Calculated properties

[r2SCAN-D4//PBE0-D3(BJ)] gas-phase reaction Mg(acnac)2 → Mg(acnac) + acnac, acnac: 4-methylamino-3-penten-2-onato (remark: not checked against measurements): bond dissociation energy at 298 K (as an enthalpy) = 474.6 kJ mol⁻¹
[PBE0-D3(BJ)/SMD//B3LYP-D4] reaction SiH₂(OH)-SiH₂OH + F⁻ (Si-Si cleavage, aqueous, Si cluster model), 3 additional explicit H₂O, etchant at 1 mol L⁻¹, associative reaction path (remark: this method missed its lab check; the change with temperature is unreliable): log10 of the pseudo-first-order Eyring rate constant per bond in s⁻¹ at 80 °C and 1 mol/L etchant = 1.2
[r2SCAN+rVV10] Ca-Zr co-doped wurtzite Al₀.₇₅Sc₀.₂₅N with 4.17% Ca and 4.17% Zr on the cation sites, 0 GPa, one Al₃₂Sc₁₂Zr₂Ca₂N₄₈ quasirandom supercell, spatially uniform +P to −P switching through P6_3/mmc: mean anion displacement relative to the cations = 1.053 Å, mean effective charge of an anion over its switching displacement = -3.02 e
[RPBE//r2SCAN+rVV10] 5-coordinated surface site of GaF₃ (011̄2), reaction Ga* + 3 F* + 3 Al(CH3)3(g) → Ga vacancy + Ga(CH3)3(g) + 3 AlF(CH3)2(g) at a top Ga atom (originally bonded to 5 F), A = 2.01 nm² per surface cell (remark: r2SCAN+rVV10 missed its lab check on which materials etch): energy of the overall reaction per atom removed = -1.03 eV
[harmonic transition-state theory on rev-vdW-DF2] surface reaction SiI₂OCH(CH₂N(CH₃)₂)(CH₃)(ads) → dmap(ads) + SiI₂(ads) on δ-Ni₂Si(100) (Ni termination, b < a < c), dmap: 1-dimethylamino-2-propoxide (remark: this method missed its lab check on barriers; a bond is so stretched that an adsorbate may be little more than its pieces; a lower path, on which other bonds change too, may exist): log₁₀(k_−1/s⁻¹), reverse step, per site with θ = 1 for each reacting adsorbate, T = 300 °C = 3.0
[HSE06] quartz (SiO₂) (P3₂21), native Si interstitial, charge +3, spin 1/2, about C1 symmetry, nucleus: O with 2 Si at 1.58 to 1.67 Å, 1.58 Å from the atom with the most spin (remark: this charge is never the stable one): isotropic part of the ¹⁷O hyperfine tensor = -75.9 MHz, ¹⁷O anisotropic HFCC A_aniso (A∥ = A_iso + 2A_aniso) = -9.10 MHz, electric quadrupole interaction constant eQV_zz/h of O-17 = -5.18 MHz, asymmetry parameter η = 0.34, ∫(ρ↑ − ρ↓) dV over the atom's Voronoi cell = 0.047 electrons, atomic s spin population ρs (PAW sphere) = 0.008 electrons
[scalar-relativistic MP2] an isolated pair of neutral Mg and I atoms, lowest electronic state found, spin-unrestricted (remark: unlike r2SCAN's): number of unpaired electrons (nα − nβ) at r = 0.5 Å = 1
[HSE06-D3(BJ)//r2SCAN+rVV10] clean (0001) face of beta-Si₃N₄, etch step *Si + *NH2 + HF(g) → *Si-F + NH3(g) (HF turning NH2 into NH3; once the site has reacted with 2 HF), 1.50 nm² slab model (remark: not checked against measurements; other bonds change too; the surface is metastable, as it has a lower form): ΣE(isolated products) − ΣE(isolated reactants) = -0.23 eV